Computed values

We ran HISS on an interstitial O2 molecule in amorphous In-Zn oxide (In:Zn = 2:1) (at a site beside a void where it rests at charge 0 as a triplet O2 molecule, with O bonded to no metal, and O bonded to Zn at 2.27 Å, Zn at 2.45 Å) (remark: a learned potential made the glass; not checked against measurements, and a related check on crystals missed; one site in one model) and found that its charge-state transition level (0/2-) under the CBM is 0.76 eV, its charge-state transition level (0/-) under the CBM is 0.74 eV and its charge-state transition level (-/2-) under the CBM is 0.78 eV. We ran harmonic transition-state theory on optB88-vdW//rev-vdW-DF2 on the loss of one Br atom from adsorbed SiH₃Br to the W(110) surface, leaving SiH₃* and Br* (remark: the same calculation in rev-vdW-DF2 missed its lab check on barriers; it probably has a faster way to split; the saddle is mainly another motion than the bond's breaking; further bonds break past the saddle) and found that its log10 k_fwd (s⁻¹) at 200 °C is 13.0, its log10 k_fwd (s⁻¹) at 300 °C is 13.1, its log10 k_fwd (s⁻¹) at 400 °C is 13.1, its log10 of the reverse rate coefficient in s⁻¹ per surface site at 300 °C, for unit coverages of the reacting species is 4.5 and its base-10 logarithm of the reactive sticking coefficient at 300 °C is 0.0. We ran binary-encounter-Bethe (BEB) theory on Hartree-Fock orbitals with an ωB97M-V threshold on gaseous AsH(iPr) (name: hydrido(isopropyl)arsenic) (remark: not checked against measurements) and found that its Maxwell-averaged electron ionisation rate coefficient ⟨σv⟩ at T_e = 2 eV is 5e-16 m³/s, its Maxwell-averaged electron ionisation rate coefficient ⟨σv⟩ at T_e = 3 eV is 3.4e-15 m³/s, its Maxwell-averaged electron ionisation rate coefficient ⟨σv⟩ at T_e = 5 eV is 2e-14 m³/s and its Maxwell-averaged electron ionisation rate coefficient ⟨σv⟩ at T_e = 10 eV is 9.4e-14 m³/s. We ran r2SCAN+rVV10 on the etch step *TiF2 + HF(g) → *TiF2-F + H (on 1 O) (HF splitting its H-F bond; once the site has reacted with 2 HF) on pristine tetragonal SrTiO₃(001) with TiO₂ termination (cell area 1.21 nm²) (remark: not checked against measurements; other bonds change too; the product isn't quite the equation's; the reference surface relaxed to a lower form) and found that its reaction energy from the separated reactants to the product is -1.92 eV. We ran DFT-PBEsol on wurtzite GaN with Mg on 4.17% of the cation sites and Si on 4.17% of the cation sites (stress-free, one quasi-random Ga44Mg2Si2N48 cell) (remark: not checked against measurements) and found that its longitudinal wave velocity along the c axis at constant electric displacement is 8.05 km s⁻¹. We ran ωB97X-D3(BJ) on the reactant complex of the gas-phase reaction Mo(cyclo[CH2CHCHCHCHCHCH])(CO)2 + Si(NH2)4 → MoH(cyclo[CH2CHCHCHCHCHCH])(NHSi(NH2)3)(CO)2 (singlet; second reactant: a molecular model of an amino group; surface modeled: silicon nitride) and found that its scissile H–N bond distance is 1.01 angstrom, its Mayer bond order of the H–N bond broken in the reaction is 0.91, its Mo–H distance (bond formed in the reaction) is 2.75 angstrom, its MBO(Mo–H) for the bond formed during the reaction is 0.03, its Mo–N distance (bond formed in the reaction) is 2.30 angstrom and its MBO(Mo–N) for the bond formed during the reaction is 0.38. We ran DFT (r2SCAN) on the F_O–Hᵢ pair in HZO (HfZrO₄) (space group No. 7) (polar orthorhombic, layer-by-layer Hf/Zr ordering on (001), defect charge 0, O site (nearest neighbors: 2 Zr at 2.04–2.16 Å, 1 Hf at 2.13 Å)) (remark: such values missed their lab check, which had only other elements) and found that its initial-state chemical shift of the zirconium 3d binding energy for one atom 2.1 Å from the centre of the defect, referenced to the perfect lattice is 0.02 eV, its initial-state chemical shift of the zirconium 3d binding energy for one atom 2.2 Å from the centre of the defect, referenced to the perfect lattice is 0.46 eV, its initial-state chemical shift of the hafnium 4f binding energy for one atom 2.5 Å from the centre of the defect, referenced to the perfect lattice is 0.14 eV, its initial-state chemical shift of the hafnium 4f binding energy for one atom 2.9 Å from the centre of the defect, referenced to the perfect lattice is -0.15 eV, its initial-state chemical shift of the zirconium 3d binding energy for one atom 3.2 Å from the centre of the defect, referenced to the perfect lattice is 0.05 eV and its initial-state chemical shift of the hafnium 4f binding energy for one atom 4.8 Å from the centre of the defect, referenced to the perfect lattice is -0.23 eV. When MoO2Cl2 adsorbed on AlN(0001) fully covered by NH₂ and NH₃ in a 3:1 ratio, one per top Al site (in-plane cell area 1.00 nm², pressure of the gas 10 Pa) is calculated with transition-state theory on HSE06-D3(BJ)//r2SCAN+rVV10 (remark: not checked against measurements; includes a surface proton's move; the polar slab has an unscreened field), the log10 of the equilibrium fractional coverage by the intact molecule at 250 °C, ignoring reactions is -5.1.